## ordered In₀.₂₅Al₀.₇₅P in No. 215, Re substitutional on Al, alloy with an ordered atomic arrangement
r²SCAN results
remark: the spin is unsure
local moment on the Re atom (charge -1, in its PAW sphere): 0.48 μB

## Cu(100) slab, initially bare, with F surface coverage of 1.0 atoms per square nanometre, surface unit cell of 1.01 nm²
r²SCAN+rVV10 results
mean Bader charge before the modification (surface Cu bonded to 1 F of the added atoms): -0.02 e
mean Bader charge after the modification (surface Cu bonded to 1 F of the added atoms): 0.25 e
mean length of the intact back bonds to Cu before the modification (surface Cu bonded to 1 F of the added atoms): 2.499 Å
mean length of the intact back bonds to Cu after the modification (surface Cu bonded to 1 F of the added atoms): 2.546 Å

## the reaction Si2H6* → SiH3SiH2* + H* on Mo(110) precovered with 6.2 I per nm², 1.12 nm² cell
rev-vdW-DF2 results
remark: this method missed its lab check on clean surfaces' barriers; any barrier to entering the layer is left out; the saddle is mainly another motion than the bond's breaking; a reactant or product has no intact minimum
energy of the transition state relative to the gas-phase reactant: -0.24 eV

## surface reaction RuCl* → Ru* + Cl* on the Al/Ru-terminated RuAl(110) surface
rev-vdW-DF2 results
remark: this method missed its lab check
activation barrier from the adsorbed reactant: 0.54 eV

## β-Si₃N₄(0001) with NH₂ and NH coverages of 6.0 and 6.0 nm⁻², band of the antisymmetric N-H stretch of weakly hydrogen-bonded NH2 bonded to Si (2 modes per cell) at the reacting site after the step Ru(dmbd)(CO)3 → Ru(dmbd)(CO)2* + CO (dmbd = 2,3-dimethylbutadiene), 1.5 nm² supercell
r²SCAN+rVV10 results
remark: such values missed their lab check in r2SCAN+rVV10; the product may have lower forms; rough for a hydrogen-bonded group
anharmonic wavenumber (Morse estimate): 3467 cm-1

## slab model of the monoclinic ZrO₂ (001) surface (P21/c, free-standing, 6 cation layers), dopants in the second cation layer: 1 Mg for Zr and 1 O vacancy in a bare 2×1 cell of 54 Å²
one-shot HSE06 on r²SCAN+rVV10 orbitals and geometries results
remark: the same calculation in r2SCAN+rVV10 missed its lab check; the doped film is only metastable with the dopants in the middle
segregation energy from the film's middle (negative if favorable): -0.633 eV per Mg

## β-gallium oxide, Sr substitutional on Ga, Ga site with O coordination number 6 and average bond distance 2.00 Å, supercell moment 1 μB for charge 0, 0 μB for charge -1
r²SCAN results
remark: the same atoms are lower as another defect
mass-weighted displacement ΔQ between the charge states (0/-1): 2.29 amu^½ Å
largest displacement of an atom between the charge states (0/-1): 0.17 Å

## zinc-blende gallium arsenide in No. 216, complex of a B substitutional on Ga and a Ga antisite on the As site, ground-state configuration in each charge state
HSE results
relaxation volume (charge +1, Fermi level at the valence band top): -10.3 Å³
relaxation volume (charge +1, Fermi level at the conduction band bottom): 8.5 Å³
slope of the formation energy with tensile biaxial strain in the (001) plane (charge +1, Fermi level at the valence band top, minimum over orientations): 45 meV/%
slope of the formation energy with tensile biaxial strain in the (001) plane (charge +1, Fermi level at the valence band top, maximum over orientations): 57 meV/%
slope of the formation energy with tensile strain under uniaxial stress along [110] (charge +1, Fermi level at the valence band top, minimum over orientations): -7 meV/%
slope of the formation energy with tensile strain under uniaxial stress along [110] (charge +1, Fermi level at the valence band top, maximum over orientations): 59 meV/%